DFT results

formula  symmetry  case  method  result
BaPt3  R-3m  (10-11) surface, ending in half a plane of Pt over Pt and Ba  r²SCAN  outward shift δz of outer Pt atoms with respect to mid-slab -0.12 Å
(1 0 1̄)-oriented monoclinic Ba₂InSn surface  No. 11  outermost layer 2 Ba, subsurface InSn  r²SCAN  outward shift δz of outer Ba atoms with respect to mid-slab -0.03 Å